Computed values

r2SCAN+rVV10 predicts that a T-phase (P42/nmc) HfO2 (001) film with 6 layers of metal ions and vacuum on both sides (indexed on a 3.6 × 3.6 × 5.2 Å cell, with 3 H2O taken up on each face per 25 Å² cell) (remark: not checked against measurements; the film left that phase as it relaxed, and what it became depends on the search; some molecules are loosely bound and turn easily; sensitive to the arrangement of H) has a mean bond length of O bound to 3 cations (at the face with the lower vacuum level) of 2.07 Å, a mean Bader charge of O bound to 3 cations (at the face with the lower vacuum level) of -1.30 e, a mean bond length of OH bound to 1 cation (at the face with the lower vacuum level) of 2.13 Å, a mean Bader charge of OH bound to 1 cation (at the face with the lower vacuum level) of -0.69 e, a mean bond length of OH bound to 2 cations (at the face with the lower vacuum level) of 2.11 Å and a mean Bader charge of OH bound to 2 cations (at the face with the lower vacuum level) of -0.66 e.

r2SCAN molecular dynamics gives a recoiling Ge atom in SiGe (F-43m, cubic) (bonded to 4 Si, 144-atom cell at 0 K, kicked along [-0.2 -1 -0.57], 29° from pointing at a bonded neighbour, on a line that passes 1.2 Å from the Si atom 2.1 Å ahead) (remark: not checked against measurements; from the kinematics of one head-on collision with a free atom) a minimum H ion energy to give the threshold recoil (for any lasting damage) of 400 eV, a minimum He ion energy to give the threshold recoil (for any lasting damage) of 109 eV, a minimum B ion energy to give the threshold recoil (for any lasting damage) of 47.9 eV, a minimum F ion energy to give the threshold recoil (for any lasting damage) of 32.9 eV, a minimum Ar ion energy to give the threshold recoil (for any lasting damage) of 23.6 eV and a minimum As ion energy to give the threshold recoil (for any lasting damage) of 21.6 eV.